DFT results

compound  symmetry  case  method  remark  isotropic ²³Na hyperfine coupling a [MHz]  axial ²³Na hyperfine coupling b (A∥ = a + 2b) [MHz]
B1 MgO  -  N–Na complex (N_O–Na_Mg), charge -1, spin 1/2, about C4v symmetry, nucleus: Na with 5 O at 2.19 to 2.22 Å and 1 N at 2.21 Å, part of the defect, 2.21 Å from the atom with the most spin  r2SCAN on HSE06 geometries  the isotropic part lacks core polarization  26.3  10.8
diamond cubic Si  Fd-3m  Zn on Si's site next to interstitial Na, charge 0, spin 1/2, about Cs symmetry, nucleus: Na with 1 Zn at 2.50 Å and 9 Si at 2.54 to 2.83 Å, part of the defect, 2.77 Å from the atom with the most spin  r2SCAN on HSE06 geometries  probably depends on the cell's size; the isotropic part lacks core polarization  -1.73  1.70